DFT results

r²SCAN+rVV10 predicts that a single bismuth atom on the (100) face of tungsten (remark: the slab's magnetism may be an artefact) has an adatom–W bond length (shortest) at the lowest-barrier diffusion transition state of 2.81 angstrom, a saddle-point height over the outermost atom of the clean surface, lowest-energy hopping path of 2.25 angstrom, a Bader charge at the saddle point of the lowest-barrier hop of -0.31 e and a magnitude of the adatom's Hirshfeld magnetic moment (spin only) at the easiest hop's transition state of 0.01 μB.